Computed values

organosilicate glass (SiCOH) with 25% of its bridges as Si-CH2-Si (Si32C16O48H32 model), one Ar atom, one cell's bottleneck, ring composition 10 Si, 3 C, 7 O, center 1.68 Å from the nearest unperturbed host atom, shortest guest–host distance 2.31 Å (Ar–H) by PBE0-D3(BJ) on r²SCAN+rVV10 geometries (remark: not checked against measurements; the glass is a bond-switching model) => permeation energy barrier ΔE_perm (top of the easiest pathway through the glass, with the free gas as zero) 1.08 eV, diffusion barrier (highest point on the lowest-barrier path through the glass, relative to the lowest-energy site) 1.32 eV
clean W(110) surface, reaction EtSH → C2H5S* + H* (by C-H scission; EtSH = ethanethiol), A = 1.13 nm², P = 10 Pa by transition-state theory on optB88-vdW//r²SCAN+rVV10 (remark: r2SCAN+rVV10 missed its lab check on sticking probabilities; assumes that the H is carried off; with estimated vibrations) => log10 of the site-normalised net rate (s⁻¹) at 150 °C, parallel reactions not considered 4.2, log10 of the site-normalised net rate (s⁻¹) at 250 °C, parallel reactions not considered 4.5, log10 of the site-normalised net rate (s⁻¹) at 350 °C, parallel reactions not considered 4.4, log10 of the site-normalised net rate (s⁻¹) at 450 °C, parallel reactions not considered 4.4
gas-phase reaction TiCl3(OEt) → TiCl3 + OEt by a collision-limit estimate on ωB97M-V//PBE0-D3(BJ) (remark: not checked against measurements; unsure, as CCSD(T) disagrees) => log₁₀ of the upper-bound high-pressure-limit rate coefficient in s⁻¹ at 200 °C -21.6, log₁₀ of the upper-bound high-pressure-limit rate coefficient in s⁻¹ at 300 °C -14.5, log₁₀ of the upper-bound high-pressure-limit rate coefficient in s⁻¹ at 400 °C -9.4
gas-phase dissociative electron attachment e⁻ + CF3OCF=CF2 → CF3O⁻ + C2F3, parent molecule: perfluoro(methyl vinyl ether) by CCSD(T)//ωB97X-D3(BJ) (remark: not checked against measurements) => thermochemical threshold E_th(0 K) 0.32 eV